First-principles data

Q: What does RPBE//rev-vdW-DF2 give for the reaction Ru(CH3CH)* → Ru* + CH3CH* on Ru(10-15)?
A: The forward barrier Ea,fwd, referenced to the adsorbed reactant is 0.78 eV.